Simulation summary

an O vacancy decorated with 2 H atoms in the interfacial region of orthorhombic HfO2(100) on amorphous SiO2 (d = 0.3 Å from interface 1, in the o-HfO2 region) was studied in HISS (remark: one site in one model; shallow levels aren't counted; the passivant doesn't stay bonded at the defect; includes a wider rearrangement of the stack; its depth differs with its charge), where its favoured charge state with the Fermi level at the valence band edge of orthorhombic HfO2 equals 4 e and its favoured charge state with the Fermi level at the conduction band edge of orthorhombic HfO2 equals 0.00 e.